Calculated properties

RPBE predicts that a (110) film of MnFePdSi (about 8 Å thick) has a density of electronic states g(E) within roughly 0.2 eV on either side of the Fermi level of 0.641 states/eV per atom, an electron spin polarization in an energy window around E_F of 17.94 % and a highest spin moment of any atom of 3.662 μ_B.

r2SCAN gives the (0001) surface of TaCo3 (space group R-3m) (16.4 Å film) a density of electronic states g(E) within roughly 0.2 eV on either side of the Fermi level of 0.548 states/eV per atom, an electron spin polarization in an energy window around E_F of -75.47 % and a highest spin moment of any atom of 1.352 μ_B.

LDA predicts that a (100) thin film of Si2 Zr3 (~11 Å thick, outermost Si replaced by As) has a density of electronic states g(E) within roughly 0.2 eV on either side of the Fermi level of 1.059 states/eV per atom.

r2SCAN+D3(BJ)-ATM gives the (11-20) surface of C1 N1 Ti2 (space group R-3m) (film thickness 4.5 Å) a density of electronic states g(E) within roughly 0.2 eV on either side of the Fermi level of 0.368 states/eV per atom.